DFT results

formula, symmetry, method, result
AlGeP, R3m, SevenNet-0 (machine-learned potential), c44 22.97 GPa; Poisson's ratio (Voigt–Reuss–Hill average) 0.340; Vickers hardness (empirical model) 4.071 GPa; longitudinal sound velocity vl (polycrystalline) 5.750 km s⁻¹; transverse acoustic velocity vT in polycrystalline form 2.829 km s⁻¹; θD from the mean sound velocity 340.3 K
HgAg2O4, I41/a, PBEsol, c44 37.61 GPa; Poisson's ratio (Voigt–Reuss–Hill average) 0.365; longitudinal sound velocity vl (polycrystalline) 4.108 km s⁻¹; transverse acoustic velocity vT in polycrystalline form 1.891 km s⁻¹; θD from the mean sound velocity 272.1 K
Sn3AsO4F3, R3, SevenNet-l3i5 (machine-learned potential), c44 3.49 GPa; Poisson's ratio (Voigt–Reuss–Hill average) 0.279; longitudinal sound velocity vl (polycrystalline) 1.763 km s⁻¹; transverse acoustic velocity vT in polycrystalline form 0.977 km s⁻¹; θD from the mean sound velocity 119.0 K
Cu2NbTi3, P4/mmm, PET-OMat-S (machine-learned potential), c44 48.40 GPa; Poisson's ratio (Voigt–Reuss–Hill average) 0.412
Ti2WSiC4, P3m1, PET-OMat-S (machine-learned potential), c44 47.47 GPa; Poisson's ratio (Voigt–Reuss–Hill average) 0.349; longitudinal sound velocity vl (polycrystalline) 6.662 km s⁻¹; transverse acoustic velocity vT in polycrystalline form 3.209 km s⁻¹; θD from the mean sound velocity 462.3 K
LaSi2NbO8, I-4m2, PET-OMat-S (machine-learned potential), c44 51.61 GPa; Poisson's ratio (Voigt–Reuss–Hill average) 0.340; longitudinal sound velocity vl (polycrystalline) 7.269 km s⁻¹; transverse acoustic velocity vT in polycrystalline form 3.580 km s⁻¹; θD from the mean sound velocity 519.9 K
PbSc2Sb, R-3m, MACE-MPA-0 (machine-learned potential), c44 41.07 GPa; Poisson's ratio (Voigt–Reuss–Hill average) 0.328; longitudinal sound velocity vl (polycrystalline) 3.617 km s⁻¹; transverse acoustic velocity vT in polycrystalline form 1.829 km s⁻¹; θD from the mean sound velocity 206.0 K
AuCaSrP, F-43m, LDA, c44 22.46 GPa; Poisson's ratio (Voigt–Reuss–Hill average) 0.287; longitudinal sound velocity vl (polycrystalline) 3.978 km s⁻¹; transverse acoustic velocity vT in polycrystalline form 2.175 km s⁻¹; θD from the mean sound velocity 254.8 K